formula & space group & method & resistivity ρ at 300 K [μΩ·cm] \\
\hline
Sc2NS & No. 166 & r2SCAN & 25.7 \\
PbDy2N & No. 194 & r2SCAN & 26.3 \\
BeHfGe & No. 187 & r2SCAN & 17.3 \\
ScNiZnSn & F-43m & r2SCAN & 33.3 \\